## orthorhombic CsHf12Sb4Te4 (Cmmm)
r²SCAN+rVV10 results
theoretical density: 9.89 g/cm³
energy above the convex hull of competing phases: 117 meV/atom
E_coh: 5.44 eV atom⁻¹
density of states at the Fermi energy: 0.61 per eV per atom

## chrysoberyl (BeAl2O4)
r²SCAN results
theoretical density: 3.71 g/cm³
energy above the convex hull of competing phases: -17 meV/atom
E_coh: 6.42 eV atom⁻¹
measured: density = 3.73 g/cm³ (chrysoberyl, alexandrite variety)

## rhombohedral Mg3WO6 (R3)
r²SCAN results
theoretical density: 5.58 g/cm³
energy above the convex hull of competing phases: 20 meV/atom
E_coh: 5.78 eV atom⁻¹

## tetragonal Co2Ni2Pt (I4/mmm)
r²SCAN results
theoretical density: 12.13 g/cm³
energy above the convex hull of competing phases: 81 meV/atom
E_coh: 4.90 eV atom⁻¹
density of states at the Fermi energy: 0.70 per eV per atom

## monoclinic La3O3(O2)2 (Cm)
r²SCAN results
theoretical density: 5.47 g/cm³
energy above the convex hull of competing phases: 96 meV/atom
E_coh: 5.90 eV atom⁻¹

## monoclinic SbO(AsO4) (C2/c)
r²SCAN+rVV10 results
theoretical density: 4.97 g/cm³
energy above the convex hull of competing phases: -51 meV/atom
E_coh: 4.30 eV atom⁻¹

## orthorhombic Mg2InN (Pmmn)
r²SCAN results
theoretical density: 4.43 g/cm³
E_coh: 3.21 eV atom⁻¹
density of states at the Fermi energy: 0.18 per eV per atom

## monoclinic YCu3Al2O6 (C2/m)
r²SCAN results
theoretical density: 5.17 g/cm³
energy above the convex hull of competing phases: 111 meV/atom
E_coh: 5.64 eV atom⁻¹